Simulation summary

crystal	space group	method	result
Zr4IrN2	Cmcm	r2SCAN	avg. Bader charge (Zr) 1.62 e; avg. Bader charge (Ir) -2.58 e; avg. Bader charge (N) -1.95 e
monoclinic Cs2AgF8	C2/m	r2SCAN	avg. Bader charge (Cs) 0.95 e; avg. Bader charge (Ag) 1.94 e; avg. Bader charge (F) -0.48 e
Mg5PtAu4	P4/mmm	r2SCAN	avg. Bader charge (Mg) 1.62 e; avg. Bader charge (Pt) -1.83 e; avg. Bader charge (Au) -1.57 e
RaAg2SiS4	I222	r2SCAN	avg. Bader charge (Ag) 0.38 e; avg. Bader charge (Ra) 1.57 e; avg. Bader charge (Si) 2.68 e; avg. Bader charge (S) -1.26 e
orthorhombic V9Ga2Sn	Pmmm	r2SCAN	avg. Bader charge (V) 0.40 e; avg. Bader charge (Ga) -1.15 e; avg. Bader charge (Sn) -1.29 e
monoclinic BaSr2TeO6	P21/c	r2SCAN	avg. Bader charge (Ba) 1.58 e; avg. Bader charge (Sr) 1.63 e; avg. Bader charge (Te) 3.39 e; avg. Bader charge (O) -1.37 e
monoclinic Sc3RhC4	C2/m	r2SCAN	avg. Bader charge (Sc) 1.69 e; avg. Bader charge (Rh) -0.26 e; avg. Bader charge (C) -1.20 e
orthorhombic Ca3RhAs2	Pnma	r2SCAN	avg. Bader charge (Ca) 1.38 e; avg. Bader charge (Rh) -0.98 e; avg. Bader charge (As) -1.57 e
triclinic C18H10F8	P-1	r2SCAN+rVV10	avg. Bader charge (C) 0.26 e; avg. Bader charge (H) 0.08 e; avg. Bader charge (F) -0.68 e
tetragonal MgPd4Zn2Sn	P4/mmm	r2SCAN	avg. Bader charge (Mg) 1.60 e; avg. Bader charge (Pd) -0.77 e; avg. Bader charge (Zn) 0.39 e; avg. Bader charge (Sn) 0.68 e
C16H28N2O10PtS4	P-1	r2SCAN+rVV10	avg. Bader charge (N) -1.12 e; avg. Bader charge (H) 0.24 e; avg. Bader charge (Pt) 0.28 e; avg. Bader charge (C) 0.48 e; avg. Bader charge (O) -1.23 e; avg. Bader charge (S) -0.04 e
rhombohedral YInPo2	R-3m	r2SCAN+rVV10	avg. Bader charge (Y) 1.76 e; avg. Bader charge (In) 0.49 e; avg. Bader charge (Po) -1.13 e
orthorhombic SrCaAu	Pnma	r2SCAN	avg. Bader charge (Sr) 1.24 e; avg. Bader charge (Ca) 1.22 e; avg. Bader charge (Au) -2.46 e
tetragonal Rb3Ca2F7	I4/mmm	r2SCAN	avg. Bader charge (Rb) 0.90 e; avg. Bader charge (Ca) 1.65 e; avg. Bader charge (F) -0.86 e
orthorhombic YPd2Ga5	Immm	r2SCAN	avg. Bader charge (Y) 1.76 e; avg. Bader charge (Pd) -1.09 e; avg. Bader charge (Ga) 0.08 e
orthorhombic La3Ni3Ga2	Cmcm	r2SCAN	avg. Bader charge (La) 1.15 e; avg. Bader charge (Ni) -0.93 e; avg. Bader charge (Ga) -0.34 e
monoclinic Rb2Th(AsO4)2	P21/c	r2SCAN	avg. Bader charge (Rb) 0.88 e; avg. Bader charge (Th) 2.90 e; avg. Bader charge (As) 2.80 e; avg. Bader charge (O) -1.28 e
monoclinic MgCo2Cl6	C2/m	r2SCAN+U+rVV10	avg. Bader charge (Mg) 1.74 e; avg. Bader charge (Co) 1.24 e; avg. Bader charge (Cl) -0.70 e
monoclinic Zn2InTeO6	C2/c	r2SCAN	avg. Bader charge (Zn) 1.34 e; avg. Bader charge (In) 1.96 e; avg. Bader charge (Te) 2.81 e; avg. Bader charge (O) -1.24 e
orthorhombic SrPd2As	Pnma	r2SCAN	avg. Bader charge (Sr) 1.38 e; avg. Bader charge (Pd) -0.45 e; avg. Bader charge (As) -0.47 e
C10H24CoN2O16S2	P-1	r2SCAN+U+rVV10	avg. Bader charge (N) -1.39 e; avg. Bader charge (H) 0.50 e; avg. Bader charge (Co) 1.49 e; avg. Bader charge (C) 0.33 e; avg. Bader charge (O) -1.31 e; avg. Bader charge (S) 3.43 e
rhombohedral Zr2V3Ni	R-3m	r2SCAN	avg. Bader charge (Zr) 1.17 e; avg. Bader charge (V) -0.22 e; avg. Bader charge (Ni) -1.66 e
rhombohedral LaNiRu2Ga4	R-3m	r2SCAN	avg. Bader charge (La) 1.46 e; avg. Bader charge (Ni) -0.16 e; avg. Bader charge (Ru) -0.88 e; avg. Bader charge (Ga) 0.12 e
tetragonal MgTi2MnIr2Ga2	P-4m2	r2SCAN	avg. Bader charge (Mg) 1.58 e; avg. Bader charge (Ti) 1.31 e; avg. Bader charge (Mn) 0.46 e; avg. Bader charge (Ir) -2.23 e; avg. Bader charge (Ga) -0.09 e
LaPt2P2	I4/mmm	r2SCAN	avg. Bader charge (La) 1.70 e; avg. Bader charge (Pt) -0.60 e; avg. Bader charge (P) -0.25 e
Rb4Ce3PuSe8	R-3m	r2SCAN+rVV10	avg. Bader charge (Rb) 0.79 e; avg. Bader charge (Ce) 1.82 e; avg. Bader charge (Pu) 1.76 e; avg. Bader charge (Se) -1.30 e
rhombohedral LaAg8Te6	R-3	r2SCAN+rVV10	avg. Bader charge (Ag) 0.12 e; avg. Bader charge (La) 1.66 e; avg. Bader charge (Te) -0.44 e
monoclinic La4Au5Ge2	P2/m	r2SCAN	avg. Bader charge (La) 1.61 e; avg. Bader charge (Au) -0.98 e; avg. Bader charge (Ge) -0.77 e
K2CeTe3O12	R-3m	r2SCAN	avg. Bader charge (K) 0.93 e; avg. Bader charge (Ce) 2.46 e; avg. Bader charge (Te) 3.50 e; avg. Bader charge (O) -1.23 e
triclinic C9H19Br2N3O5Pt	P-1	r2SCAN+rVV10	avg. Bader charge (N) -1.17 e; avg. Bader charge (H) 0.18 e; avg. Bader charge (Pt) 1.24 e; avg. Bader charge (C) 0.61 e; avg. Bader charge (O) -1.20 e; avg. Bader charge (Br) -0.36 e
monoclinic Rb2PbIn2O6	C2/m	r2SCAN	avg. Bader charge (Rb) 0.86 e; avg. Bader charge (Pb) 2.03 e; avg. Bader charge (In) 1.90 e; avg. Bader charge (O) -1.26 e
Pt7Ge	Fm-3m	r2SCAN	avg. Bader charge (Pt) -0.12 e; avg. Bader charge (Ge) 0.82 e